DFT results

1. BiAlRhO6 [P-31c, trigonal]: DFT (r2SCAN) modulus of hydrostatic compression 145 GPa
2. Cs2BaTa6O3Br15 [P-31c]: r²SCAN+rVV10 modulus of hydrostatic compression 24.3 GPa
3. Ag2Al2Se3S [C2, monoclinic]: DFT (r2SCAN) modulus of hydrostatic compression 55.2 GPa
4. Y2Ti2SiO9 [C2/m, monoclinic]: DFT (r2SCAN) modulus of hydrostatic compression 159 GPa
5. LuCo6Ge6 [P6/mmm, hexagonal]: DFT (r2SCAN) modulus of hydrostatic compression 144 GPa
6. BaSbSe2F [P4/nmm, tetragonal]: r²SCAN+rVV10 modulus of hydrostatic compression 48.3 GPa
7. MgHgSe2 [Cm, monoclinic]: r²SCAN+rVV10 modulus of hydrostatic compression 43.5 GPa
8. CaSO3 [P21/c, monoclinic]: DFT (r2SCAN) modulus of hydrostatic compression 65.3 GPa
9. C12H22Br2MgN10O6 [P-1]: r²SCAN+rVV10 modulus of hydrostatic compression 14.4 GPa
10. La4CuSi3 [Pmm2, orthorhombic]: DFT (r2SCAN) modulus of hydrostatic compression 58.5 GPa
11. V4W [R-3m]: DFT (r2SCAN) modulus of hydrostatic compression 181 GPa
12. Mn4Si7 [P-4c2, tetragonal]: DFT (r2SCAN) modulus of hydrostatic compression 154 GPa
13. Mn3Si5 [P-4n2, tetragonal]: DFT (r2SCAN) modulus of hydrostatic compression 168 GPa
14. RbCuSe4 [P212121, orthorhombic]: r²SCAN+rVV10 modulus of hydrostatic compression 19.8 GPa
15. La2RhPt3Si4 [P-4m2, tetragonal]: DFT (r2SCAN) modulus of hydrostatic compression 152 GPa
16. Sr2Ta2O7 [Cmcm, orthorhombic]: DFT (r2SCAN) modulus of hydrostatic compression 134 GPa
17. Ba2Nb15O32 [R-3, rhombohedral]: DFT (r2SCAN) modulus of hydrostatic compression 135 GPa
18. ScHfFeCo [P4mm, tetragonal]: DFT (r2SCAN) modulus of hydrostatic compression 124 GPa
19. Zr4AuZn3 [Pmm2, orthorhombic]: DFT (r2SCAN) modulus of hydrostatic compression 116 GPa
20. Ga5As2PS3 [Pmm2, orthorhombic]: DFT (r2SCAN) modulus of hydrostatic compression 52.8 GPa
21. BaSr5Ga4 [C2/m, monoclinic]: DFT (r2SCAN) modulus of hydrostatic compression 23.7 GPa
22. ScZr2NiCu2In3 [Amm2, orthorhombic]: DFT (r2SCAN) modulus of hydrostatic compression 115 GPa
23. Sb2(SO4)3 [P21/c, monoclinic]: DFT (r2SCAN) modulus of hydrostatic compression 26.5 GPa
24. Zr4CuGa [P4/mcc, tetragonal]: DFT (r2SCAN) modulus of hydrostatic compression 109 GPa
25. WNi6Ag [P4/mmm, tetragonal]: DFT (r2SCAN) modulus of hydrostatic compression 215 GPa
26. Fe2CoZnN [P4/mmm, tetragonal]: DFT (r2SCAN) modulus of hydrostatic compression 190 GPa
27. half-Heusler LuPtSb [F-43m, cubic]: DFT (r2SCAN) modulus of hydrostatic compression 114 GPa
28. Sr3Ge2As4 [P21/c]: r²SCAN+rVV10 modulus of hydrostatic compression 48.7 GPa
29. AlOCl [Pmmn, orthorhombic]: r²SCAN+rVV10 modulus of hydrostatic compression 33.3 GPa
30. C6H14Cl4N4 [Pnnm, orthorhombic]: r²SCAN+rVV10 modulus of hydrostatic compression 25.1 GPa
31. Sr3LaIn2 [Pmc21, orthorhombic]: DFT (r2SCAN) modulus of hydrostatic compression 24.3 GPa
32. MgZn3(CO3)4 [R-3, rhombohedral]: DFT (r2SCAN) modulus of hydrostatic compression 126 GPa